substrate-free GeO₂ film (tetragonal rutile, P42/mnm) with (100) orientation and 6 layers of cations, cell: 2×2, cell area: 51 Å², H₂O uptake: 5 per face per cell by r²SCAN+rVV10 (remark: not checked against measurements) => mean surface M–(μ_3-O) bond distance 1.89 Å, average Bader charge on surface O atoms bonded to 3 cations -1.30 e, average metal–OH bond length of surface μ_1-OH 1.85 Å, average Bader charge on surface OH species coordinated to 1 metal atom -0.65 e, mean surface M–(μ_2-OH) distance 1.90 Å, mean Bader charge of surface μ_2-OH -0.63 e